compound & symmetry & system & functional & remark & result \\
\hline
Ga2Te5 & Cmc21 & As on Te's site, site 4a at 0 0.24 0.27 & DD-RSH-CAM & further charges may be stable & trap level Et − Ev (−/+) 0.14 eV; trap depth Ec − Et (−/+) 1.14 eV \\
Ca(Au1−xZnx)2 (x = 0.25) & Imma, #74 & random solid solution & r²SCAN & - & cell volume per atom 22 Å^3/atom \\
monoclinic TaS3 & - & S/Ta site exchange, charge: 0 & r2SCAN+rVV10 & ends as another defect, in which an exchanged atom lies far from the site that it was given & formation energy of a close antisite pair 3.34 eV \\
monoclinic Sr2ScSbO6 & - & strontium monovacancy (V_Sr), Δμ at the growth limit of lowest defect ΔHf & r2SCAN with HSE06 band edges & - & energy of defect formation with the Fermi level at the gap centre 0.31 eV \\
InAlN2 (indium aluminum nitride) & Pmc21, #26 & native aluminum interstitial (Al_i), at the chemical potentials of the host's decomposition phases & r2SCAN with HSE06 band edges & further charges may be stable & ΔEf(q = +3) with the Fermi energy at the VBM 0.28 eV \\
Ni2SiO4 & Pnma & (100) surface, ending in Ni over 2 O & r2SCAN+U & - & Ni magnetic moment (topmost sites, within atomic spheres) 1.58 μ_B \\
alpha-Si3N4 & - & substitutional carbon on the nitrogen site (C_N), Wyck. 2a, frac. coords. 0 0 0.29 & r2SCAN with HSE06 band edges & - & photoluminescence linewidth at 300 K for recombination of a conduction-band electron with the defect in charge state 0 0.66 eV \\
Ta-Nb compound TaNb5 & Cmmm, #65 & (001) facet, TaNb2 termination above 3 Nb & r²SCAN & - & work function 4.6 eV \\
monoclinic HfO2 & - & magnesium–strontium defect pair (Mg_Hf–Sr_Hf) & HSE & the host may rearrange around Mg_Hf–Sr_Hf(-2) & metastable trap level Et − Ev (2−/−) 1.08 eV; metastable trap depth Ec − Et (2−/−) 4.61 eV; metastable trap level Et − Ev (3−/2−) 2.31 eV; metastable trap depth Ec − Et (3−/2−) 3.38 eV \\
MnRhGe (manganese rhodium germanide) & Ima2, #46 & (110) facet, Mn termination above Rh & r²SCAN & - & work function 4.2 eV \\
4H-SiC & - & gallium–sulfur defect pair (Ga_Si–S_C) & r²SCAN & - & minimum computed energy of the pair at 3.61 Å relative to the pair at its shortest separation (total charge +1) 0.54 eV \\
YRuSi (yttrium ruthenium silicide) & Pnma, #62 & (100) facet, Y termination above Ru & r²SCAN & - & specific surface energy 1.9 J/m2 \\
TlBiS2 (thallium bismuth sulfide) & R-3m, #166 & antisite sulfur on the thallium sublattice (S_Tl) & r2SCAN+rVV10 with HSE06 band edges & further charges may be stable & trap level Et − Ev (0/+) 0.83 eV; trap depth Ec − Et (0/+) 0.00 eV \\
TiNb5C4 (titanium niobium carbide) & C2/m, #12 & (001) facet, Nb termination above C and Nb & r²SCAN & - & work function 3.9 eV \\
InP (indium phosphide) & - & tin–tin defect pair (Sn_In–Sn_In) & r²SCAN & - & minimum computed energy of the pair at 5.91 Å relative to the pair at its shortest separation (total charge +2) -0.09 eV \\
β-Cu2P2O7(11-1) surface & C2/m, #12 & O termination above O & r²SCAN & - & specific surface energy 0.8 J/m2 \\